Simulation summary

r2SCAN run on CaZrO3, (010) film, roughly 10 angstroms thick, using the ordered phase's crystallographic axes, outermost calcium atoms replaced by magnesium finished: CBM depth below vacuum = 1.98 eV
TASK run on KClF6 in R-3, (11-20) surface, 3.7 Å film finished: CBM depth below vacuum = 5.00 eV
HLE16 run on RbKSe5 in Cm, (010) surface, 8.4 Å film finished: CBM depth below vacuum = 4.28 eV
PBEsol run on (010) monoclinic Gd2Si2O7 surface in P21/c, #14, thickness t = 16.5 Å finished: CBM depth below vacuum = 3.34 eV
r2SCAN+rVV10 run on (11-20) rhombohedral InGa4P4As surface in R3m, #160, thickness t = 7.9 Å finished: CBM depth below vacuum = 4.04 eV
r2SCAN run on (10-10) beta-SrCN2 surface in R-3m, #166, thickness t = 6.8 Å finished: CBM depth below vacuum = 2.84 eV
HSE06 run on (110) orthorhombic LaPSe surface in Pnma, #62, thickness t = 10.3 Å finished: CBM depth below vacuum = 3.05 eV
r2SCAN+D3(BJ) run on ScZrTaO6 in P42nm, (100) surface, 4.8 Å film finished: CBM depth below vacuum = 3.58 eV
r2SCAN+D3(BJ) run on In4Ga2Te3Se3 in Cm, sheet, 2 layers (remark: doubtful) finished: CBM depth below vacuum = 4.04 eV
PBE0@PBE run on orthorhombic ordered GeS0.5Se0.5 in Pmc21, #26, sheet, thickness of 4 layers (remark: doubtful) finished: CBM depth below vacuum = 2.98 eV
LDA run on (010) monoclinic GeSi5 surface in P21/m, #11, film thickness: 5.8 Å, termination: H finished: CBM depth below vacuum = 3.50 eV
r2SCAN+rVV10 run on (100) monoclinic AgNiO2 surface in C2/m, #12, thickness t = 5.2 Å finished: CBM depth below vacuum = 5.00 eV
PBEsol run on PtOF2, Se-for-F substitution (2-fold site) in a sheet, 1 of 16 replaced (remark: doubtful) finished: CBM depth below vacuum = 7.14 eV
r2SCAN+rVV10 run on triclinic SrInBF6 in P1, #1, sheet, thickness of 2 layers (remark: doubtful) finished: CBM depth below vacuum = 4.48 eV
r2SCAN+D3(BJ)-ATM run on (010) monoclinic Cs2SrZn2S4 surface in C2/m, #12, thickness t = 4.1 Å finished: CBM depth below vacuum = 1.61 eV
HISS run on Hf3S4Se2, sheet (remark: doubtful) finished: CBM depth below vacuum = 4.78 eV
HSE12 run on LuHCl, C-for-H substitution in a sheet, 1 of 8 replaced (remark: doubtful: the run may have ended in a false, metastable or unconverged electronic or spin state) finished: CBM depth below vacuum = 3.49 eV
PBEsol run on LiZnPO4 in I-4, (100) surface, 4.7 Å film finished: CBM depth below vacuum = 3.68 eV
LDA run on ordered PtS1.5Se0.5, sheet finished: CBM depth below vacuum = 4.74 eV
r2SCAN+SOC run on BaMgF4 in Cmcm, (010) surface, 7.2 Å film finished: CBM depth below vacuum = 1.07 eV
PBEsol run on (11-20) rhombohedral Ga3Al2P4Sb surface in R3m, #160, thickness t = 3.9 Å finished: CBM depth below vacuum = 3.77 eV
HSEsol run on (010) monoclinic SrBiO2Cl surface in P21/m, #11, thickness t = 4.2 Å finished: CBM depth below vacuum = 2.44 eV
r2SCAN run on MgBeSn2As4 in I-4, (100) surface, 8.7 Å film finished: CBM depth below vacuum = 3.89 eV
r2SCAN run on (11-20) rhombohedral BaCeO3 surface, thickness t = 6.2 Å finished: CBM depth below vacuum = 2.68 eV
HISS run on Ca3TaN3 in Cmcm, (001) surface, 10.2 Å film finished: CBM depth below vacuum = 2.17 eV
r2SCAN run on SrO, (10-11) film, ca. 15 Å thick, outermost oxygen exchanged for selenium finished: CBM depth below vacuum = 5.34 eV
rVV10 run on Te2As2S in P-1, sheet, 2 layers finished: CBM depth below vacuum = 5.14 eV
r2SCAN run on (010) orthorhombic MgCd2SSe2 surface in Immm, #71, thickness t = 11.0 Å finished: CBM depth below vacuum = 4.38 eV
HSE06+D3(BJ) run on Hf3TiS5Se3 in Cm, sheet, 2 layers (remark: doubtful) finished: CBM depth below vacuum = 5.25 eV
LDA run on (10-10) trigonal Fr2ThI6 surface in P-3m1, #164, thickness t = 14.5 Å finished: CBM depth below vacuum = 2.66 eV
r2SCAN+D3(BJ) run on rhombohedral Bi2Se2Te in R3m, #160, sheet, thickness of 3 layers (remark: doubtful) finished: CBM depth below vacuum = 4.43 eV
r2SCAN run on (100) tetragonal Cs2TlCl5 surface in I4mm, #107, thickness t = 11.6 Å finished: CBM depth below vacuum = 4.78 eV